Simulation summary

Formula  Symmetry  System  Functional  Remark  Result
ordered Ba$_2$Zn$_{0.5}$Cd$_{0.5}$  Cmmm  -4.5% biaxial strain in the (001) plane  PET-OMat-S (machine-learned potential)  without LO-TO splitting  top zone-centre optical mode 104 cm^-1
Rb2Ra2S3  C2/m  -  DFT-r2SCAN  -  conduction-band effective mass 0.43 m₀
K$_2$CaSnS$_4$  P2/m  -  vdW-DF2  -  softest optical mode frequency at q = 0 (negative if unstable) 47.81 cm^-1
CdAl$_2$O$_4$ (cadmium aluminate)  Pnma  -  DFT-PBEsol  -  conduction-band effective mass 0.31 m₀
W3SiGe5  C2  -  DFT-r2SCAN  -  volume 14.8 Å3/atom
NbPd2Al  P4/mmm  -  DFT-PBEsol  -  electron-phonon resistivity at 300 K 14.9 micro-ohm cm
SbAsP$_2$  Cm  -  rVV10  -  E$_{form}$ 0.12 eV per atom
SrSn$_2$Sb$_2$  R$\bar{3}$m  -  PET-OMat-S (machine-learned potential)  -  E$_{form}$ -0.36 eV per atom
Mg3Pb4S7  R-3m  +1.5% uniaxial strain along [0001]  DFT-r2SCAN  -  volume 22.8 Å3/atom
HfMgB4  P6/mmm  1 + 1 superlattice  DFT-PBEsol  -  mean free path of electrons at 300 K 29.25 nm
PbZnBr$_2$I$_2$  C2/m  -  r2SCAN+D3(BJ)  -  ρ$_{calc}$ 5.630 g/cc; mean nearest-neighbour distance 2.789 Å; unit-cell edge length a 14.78 Å; b 4.160 Å; length of lattice vector c 7.513 Å; conventional unit cell angle β 118.8 °
ZnPb3Te4  R3m  -  DFT-r2SCAN  -  conduction-band effective mass 0.44 m₀